Simulation summary

Rh(Sn) Σ11 (113)/[1-10] symmetric tilt grain boundary, fcc Rh host with Sn at the boundary, most stable site, one solute atom per 0.84 nm² by r²SCAN -> d_min(Sn-Rh) at the Sn solute 2.73 Å, net Bader charge of the Sn solute 0.86 e, Voronoi cell volume of the Sn solute 15.3 Å3